Computed values

According to r²SCAN+rVV10, atomic H adsorbed on bare Si(111), with adatoms and rest atoms (2×2) (adsorbate surface density 0.65 × 10¹⁸ m⁻²) (remark: the gap nearly closes, so it's sensitive to the cell and method) has a deformation energy of the surface of 0.40 eV, an interaction energy of the deformed adsorbate and surface of -3.63 eV, a nonlocal dispersion term of the adsorption energy of 0.00 eV, a zero-point energy change on adsorption of 0.21 eV and a highest harmonic wavenumber of the adsorbate of 2118 cm-1.
At the r²SCAN+rVV10 level, thiophene adsorbed on dried amorphous SiO2, with strained, exposed Si and 1.4 free OH per nm² (coverage 0.69 × 10¹⁴ cm⁻², molecular state) (remark: one small patch, and a learned potential made the glass; the surface is metastable, as it has a lower form) shows a deformation energy of the surface of 0.02 eV, a deformation energy of the adsorbate of 0.00 eV, an interaction energy of the deformed adsorbate and surface of -0.65 eV and a nonlocal dispersion term of the adsorption energy of -0.34 eV.
According to r²SCAN+rVV10, (di-sec-butylamino)silane adsorbed on hydroxylated α-Al2O3(0001), with 15.3 bridging OH per nm² (coverage 0.73 per nm², intact) has a deformation energy of the surface of 0.01 eV, a deformation energy of the adsorbate of 0.03 eV, an interaction energy of the deformed adsorbate and surface of -0.86 eV and a nonlocal dispersion term of the adsorption energy of -0.54 eV.
At the r²SCAN+rVV10 level, XeF2 on am-HfO2 with a surface OH concentration of 6.7×10¹⁴ cm⁻² (coverage 0.84 × 10¹⁴ cm⁻², molecular state) (remark: one small patch, and a learned potential made the glass; at best metastable, as a reacted form is lower in r2SCAN+rVV10) shows a deformation energy of the surface of 0.16 eV, a deformation energy of the adsorbate of 0.02 eV, an interaction energy of the deformed adsorbate and surface of -0.92 eV, a nonlocal dispersion term of the adsorption energy of -0.31 eV, a zero-point energy change on adsorption of 0.02 eV and a highest harmonic wavenumber of the adsorbate of 516 cm-1.
According to r²SCAN+rVV10, 3-hexyne adsorbed on amorphous Si3N4 with 4.3 NH2 and 4.3 NH per nm² (coverage 0.86 per nm², intact) (remark: one small patch, and a learned potential made the glass; the surface is metastable, as it has a lower form; at best metastable, as a reacted form is lower in r2SCAN+rVV10) has a deformation energy of the surface of 0.06 eV, a deformation energy of the adsorbate of 0.01 eV, an interaction energy of the deformed adsorbate and surface of -0.80 eV and a nonlocal dispersion term of the adsorption energy of -0.40 eV.
At the r²SCAN+rVV10 level, Pt(acac)2 adsorbed on the clean Cu(111) surface (coverage 0.67 × 10¹⁴ cm⁻², molecular state) shows a deformation energy of the surface of 0.03 eV, a deformation energy of the adsorbate of 0.16 eV, an interaction energy of the deformed adsorbate and surface of -2.26 eV and a nonlocal dispersion term of the adsorption energy of -1.15 eV.